Simulation summary

* yttrium orthocobaltite (Pnma): r2SCAN+U shifted to the HSE06 gap index of refraction for a-polarized light (589 nm) 2.50, refractive index at 589 nm for light polarized along b 2.45, RI at 589 nm (along c) 2.46